{"formula": "clean Si(100)-p(2×2) with buckled dimers", "case": "one impact of a neutral 25 eV Kr atom, perpendicular impact on a slab at 0 K, lateral offsets of 1.79 Å from an uppermost Si and 0.84 Å from Si lying 1.4 Å below the top, depth positive below the highest host atom", "xc": "r2SCAN molecular dynamics", "remark": "one trajectory, not a mean", "slab KE at t = 50.7 fs [eV]": 3.74, "slab KE at t = 57.9 fs [eV]": 5.74, "slab KE at t = 125.9 fs [eV]": 8.67, "slab KE at t = 251.9 fs [eV]": 7.22, "slab KE at t = 347.9 fs [eV]": 6.07, "slab KE at t = 419.9 fs [eV]": 6.31}